Calculated properties

1. Rb2PuCl5(010) (Pnma), Rb termination above Cl: r2SCAN+rVV10 m_loc of the uppermost Pu sites 4.69 Bohr magnetons
2. MgHg3Se4 (P-43m), Li on Mg's site: DD-RSH-CAM trap level Et − Ev (−/+) 0.35 eV, trap depth Ec − Et (−/+) 0.68 eV
3. ordered Hf0.75Zr0.25O2 (P1), Fe-for-Hf substitution, Wyck. 1a, frac. coords. 0.53 0.5 0.94: HSE06 trap level Et − Ev (0/+) 0.53 eV, trap depth Ec − Et (0/+) 5.25 eV, trap level Et − Ev (−/0) 0.68 eV, trap depth Ec − Et (−/0) 5.10 eV, trap level Et − Ev (2−/−) 3.21 eV, trap depth Ec − Et (2−/−) 2.57 eV
4. wurtzite aluminium nitride, Zn-for-Al substitution next to a missing Al atom: HSE06 (remark: Zn_Al–v_Al(-4) may not be converged; Zn_Al–v_Al can rearrange into a lower defect) total magnetization for charge state q = -4 0 Bohr magnetons